1. Li$_2$PdP$_2$O$_7$ (Imma): DFT-r2SCAN elastic constant (C11) 41.4 GPa, elastic constant (C12) 21.6 GPa, elastic constant (C13) 21.5 GPa, elastic constant (C22) 156 GPa, elastic constant (C23) 12.2 GPa, elastic constant (C33) 32.0 GPa
2. BaCa2As2 (P-3m1): r2SCAN+rVV10 elastic constant (C11) 70.8 GPa, elastic constant (C12) 31.3 GPa, elastic constant (C13) 26.6 GPa, elastic constant (C33) 54.1 GPa, elastic constant (C44) 31.7 GPa, elastic constant (C14) -1.7 GPa
3. Sr4Bi2S (Cmce): r2SCAN+rVV10 elastic constant (C44) 17.8 GPa, elastic constant (C55) 31.0 GPa, elastic constant (C66) 15.5 GPa
4. HfRhZn2 (Pmmn): DFT-r2SCAN elastic constant (C11) 259 GPa, elastic constant (C12) 111 GPa, elastic constant (C13) 98.5 GPa, elastic constant (C22) 222 GPa, elastic constant (C23) 120 GPa, elastic constant (C33) 197 GPa
5. Y6GeSe2S3 (C2/m): DFT-r2SCAN elastic constant (C46) 24.7 GPa
6. ZnMnF$_6$ (P-31c): r2SCAN+U elastic constant (C11) 79.0 GPa, elastic constant (C12) 19.8 GPa, elastic constant (C13) 33.4 GPa, elastic constant (C33) 122 GPa, elastic constant (C44) 45.2 GPa, elastic constant (C15) -7.4 GPa
7. HfZr$_3$Si$_2$ (Fmm2): DFT-r2SCAN elastic constant (C11) 261 GPa, elastic constant (C12) 77.2 GPa, elastic constant (C13) 75.8 GPa, elastic constant (C22) 246 GPa, elastic constant (C23) 76.6 GPa, elastic constant (C33) 256 GPa
8. La4Ir2Te (R-3m): r2SCAN+rVV10 elastic constant (C11) 93.3 GPa, elastic constant (C12) 34.4 GPa, elastic constant (C13) 27.1 GPa, elastic constant (C33) 49.0 GPa, elastic constant (C44) 18.9 GPa, elastic constant (C14) 8.6 GPa
9. Y$_3$Rh$_2$Cu (P-3m1): DFT-r2SCAN elastic constant (C11) 152 GPa, elastic constant (C12) 74.6 GPa, elastic constant (C13) 77.4 GPa, elastic constant (C33) 148 GPa, elastic constant (C44) 44.4 GPa, elastic constant (C14) 5.5 GPa
10. AgNi$_2$RuO$_6$ (R3): r2SCAN+U elastic constant (C11) 269 GPa, elastic constant (C12) 139 GPa, elastic constant (C13) 124 GPa, elastic constant (C33) 233 GPa, elastic constant (C44) 74.8 GPa, elastic constant (C14) 0.2 GPa
11. MnTeO$_4$ (P2$_1$/c): r2SCAN+U elastic constant (C11) 205 GPa, elastic constant (C12) 97.8 GPa, elastic constant (C13) 108 GPa, elastic constant (C22) 196 GPa, elastic constant (C23) 117 GPa, elastic constant (C33) 305 GPa
12. Mg8ZnGa2 (C2/m): DFT-r2SCAN elastic constant (C44) 29.2 GPa, elastic constant (C55) 11.7 GPa, elastic constant (C66) 22.6 GPa, elastic constant (C15) -8.0 GPa, elastic constant (C25) 2.5 GPa, elastic constant (C35) 3.5 GPa